Computed values

rVV10 gives trigonal Ag2TeI6 (No. 162) a K0 of 19 GPa.
GGA-PBEsol predicts that monoclinic TaAu4 (No. 12) has a K0 of 198 GPa.
GGA-PBEsol gives trigonal Al6P2As3Sb (No. 156) a K0 of 72 GPa.
GGA-PBEsol gives Ir2NiGa (P4/mmm) a K0 of 277 GPa.
HSEsol predicts that rhombohedral ZrCoSi2 (No. 166) has a K0 of 188 GPa.
GGA-PBEsol predicts that trigonal LaMnNbO6 (No. 149) has a K0 of 151 GPa.
PET-MAD-S 1.6 (machine-learned potential) predicts that tetragonal Cd2GeSiBi4 (No. 82) has a K0 of 41 GPa.
HISS+SOC gives Cs2Li4BrCl5 (I-42m) a K0 of 22 GPa.
SOGGA gives hexagonal LaLuO3 (No. 187) a K0 of 111 GPa.
HSE06 predicts that tetragonal CaPdZn6 (No. 123) has a K0 of 60 GPa.
GGA-PBEsol predicts that In8P5Sb3 (Pm) has a K0 of 55 GPa.
GGA-PBEsol predicts that rhombohedral Ba8Ni3Pt (No. 166) has a K0 of 14 GPa.